Calculated properties

DFT-r2SCAN gives N on O's site next to a vacancy of Y in cubic Y2O3 (space group Ia-3) (charge 0, C1 symmetry, local vibrational mode: the only one, mainly a stretch of O-N) (remark: its lab check passed, but had no case like this) a Δω_harm (¹⁴N → ¹⁵N at the defect N) of -26.3 1/cm and a harmonic wavenumber shift Δν for ¹⁸O-for-¹⁶O substitution at one oxygen atom 1.26 Å from the defect's nitrogen of -36.5 1/cm.
rev-vdW-DF2//r2SCAN+rVV10 predicts that the etch step (*Ge)GeH2F + HF(g) + H2O(g) → *GeH + GeH2F2(g) + H2O(g) (HF breaking the last Ge-Ge back bond, with H2O as the proton's relay) on Ge(111), with one H on each top Ge atom (1.25 nm² cell) (remark: r2SCAN+rVV10 missed its lab check on barriers; a higher saddle may lie on the way; the saddle covers only part of the step) has a barrier height ΔE‡ above the adsorbed pre-reaction complex of 1.41 eV, a transition-state energy minus the sum of the isolated reactant energies of 0.49 eV and a ΔE‡_rev (adsorbed products → TS) of 0.94 eV.
rev-vdW-DF2 on r2SCAN+rVV10 geometries predicts that the reaction Te-O + NH3 → Te-NH2 + H-O of one molecule with one Te-O bond in glassy TeO2 (at one 2.12 Å bond picked for a low product, with the attacked Te bonded to 4 O, and the leaving O to 2 Te at an angle of 141° to the bond) (remark: not checked against measurements; a learned potential made the glass; other bonds change too) has a pre-reactive complex energy relative to the separated reactants (free molecule and empty glass) of 0.99 eV.
transition-state theory on ωB97M-V//r2SCAN+rVV10 predicts that the ligand transfer Cl* + H(Me2amd) → Me2amd* + HCl (Me2amd = N,N'-dimethylacetamidinate), which hands Me2amd to a top La atom (originally bonded to 8 Cl) on LaCl3(10-10) (1.96 nm² cell) (remark: r2SCAN+rVV10 missed its lab check on barriers; a lower path may exist) has a log10 of the rate per empty site in s⁻¹ for gas-phase reactant at 1 Torr crossing the barrier at 350 °C of -4.1, a common logarithm of the elementary-step rate constant in s⁻¹ at 150 °C, referenced to the adsorbed state of -9.9, a common logarithm of the elementary-step rate constant in s⁻¹ at 250 °C, referenced to the adsorbed state of -5.5 and a common logarithm of the elementary-step rate constant in s⁻¹ at 350 °C, referenced to the adsorbed state of -2.5.